Computed values

Q: What does PBEsol on HSE06 geometries give for an O interstitial neighboring an O interstitial (O_{i}–O_{i}) in m-ZrO2 (charge +1, spin 1/2, about C1 symmetry, nucleus: Zr with 8 O at 2.10 to 2.28 Å, 2.22 Å from the atom with the most spin) (remark: the isotropic part lacks core polarization)?
A: The ⁹¹Zr anisotropic hyperfine coupling constant b (A∥ = a + 2b) is -0.24 MHz.